First-principles data

Task: estimate the r2SCAN+rVV10 result for MnLuRbTe3 in Cmcm, orthorhombic.
Answer: n-type DOS effective mass 3.4 m₀, effective density of states in the conduction band at 300 K 1.6e+20 cm⁻³, energy difference from the first conduction band to the next with the same spin 0.00 eV, mh 0.75 m₀, density of states effective mass of holes 1.0 m₀ and valence band effective density of states Nv at 300 K 2.6e+19 cm⁻³

Q: What does r²SCAN give for SrPd5Te2 in Immm?
A: The ωp is 3.25 eV, the √⟨v_F²⟩ is 3.94 ×10⁵ m/s, the ρ0 × λ is 19.8 ×10⁻¹⁶ Ω m², the minimum plasma frequency is 2.84 eV, the max. plasma freq. is 3.83 eV and the resistivity scaling figure of merit ρλ for the best axis is 14.4 ×10⁻¹⁶ Ω m².

Q: What does r²SCAN give for GaZnAu3Cu in P2_1/m, monoclinic?
A: The ωp is 6.22 eV, the √⟨v_F²⟩ is 9.96 ×10⁵ m/s, the ρ0 × λ is 13.3 ×10⁻¹⁶ Ω m², the minimum plasma frequency is 6.05 eV, the max. plasma freq. is 6.44 eV and the resistivity scaling figure of merit ρλ for the best axis is 12.8 ×10⁻¹⁶ Ω m².

Q: What does r²SCAN give for Ba2ScPd4Sb3 in P-4m2?
A: The Ba 5p orbital occupancy per atom is 6.0, the EF-referenced center of mass of the occupied Ba 5p partial DOS is -13.51 eV, the Sc 3d orbital occupancy per atom is 1.7, the EF-referenced center of mass of the occupied Sc 3d partial DOS is -2.26 eV, the Pd 4d orbital occupancy per atom is 9.4 and the EF-referenced center of mass of the occupied Pd 4d partial DOS is -3.28 eV.

Q: What does r²SCAN give for Ba5MgZn4 in P4/mmm?
A: The reflectance (λ = 450 nm) is 60 %, the reflectance (λ = 550 nm) is 60 %, the reflectance (λ = 633 nm) is 52 % and the reflectance (λ = 650 nm) is 51 %.

Q: What does r2SCAN+U give for BaFe(SO4)2 in P-1?
A: The conduction-band effective mass is 26.00 m₀.

Task: estimate the r²SCAN result for SrMgGe2O6 in C2/c.
Answer: Ge 4s orbital occupancy per atom 0.5, occupied Ge 4s band centre relative to the VBM -6.89 eV, Ge 4p orbital occupancy per atom 1.0, occupied Ge 4p band centre relative to the VBM -3.52 eV, O 2p orbital occupancy per atom 5.2 and occupied O 2p band centre relative to the VBM -1.76 eV

Task: estimate the r2SCAN+rVV10 result for CuC6O4N8H4 in P-1.
Answer: elastic modulus c24 2.0 GPa, elastic modulus c25 -4.7 GPa, elastic modulus c26 -16.6 GPa, elastic modulus c34 -0.5 GPa, elastic modulus c35 -0.5 GPa and elastic modulus c36 1.3 GPa

Task: estimate the r²SCAN result for Sc2TeS in P63/mmc.
Answer: average Bader volume per Sc atom 11.5 Å3, average Bader volume per Te atom 35.2 Å3 and average Bader volume per S atom 25.9 Å3

Q: What does r2SCAN+U give for Tl3UF7 in Cm?
A: The U magnetic moment is 1.66 μ_B.

Task: estimate the r²SCAN result for NbV5Ru6 in Cmmm.
Answer: Nb magnetic moment 0.15 μ_B

Q: What does r2SCAN+rVV10 give for SrCuCmSe3 in Cmcm, orthorhombic?
A: The cell volume per atom is 24.8 Å³/atom.

Task: estimate the r²SCAN result for GaCa2N in P2_1/m, monoclinic.
Answer: average Bader volume per Ca atom 14.8 Å3, average Bader volume per Ga atom 37.0 Å3 and average Bader volume per N atom 21.5 Å3

Task: estimate the r²SCAN result for IrSc3B7 in Cmcm, orthorhombic.
Answer: ΔEf -0.80 eV per atom

Task: estimate the r²SCAN result for CuZrLa in Cmcm, orthorhombic.
Answer: electric field gradient Vzz at La 8.20 ×10²¹ V/m², La-site field-gradient asymmetry parameter 0.20, magnitude of the La quadrupole coupling constant 40.8 MHz, La NQR frequency ν_NQR (highest line) 8.72 MHz, electric field gradient Vzz at Zr 5.46 ×10²¹ V/m² and Zr-site field-gradient asymmetry parameter 0.79

Q: What does r²SCAN give for ZnMgYLa in P4mm, tetragonal?
A: The imaginary part of the interband dielectric function at 3 eV is 9.3 and the imaginary part of the interband dielectric function at 5 eV is 5.1.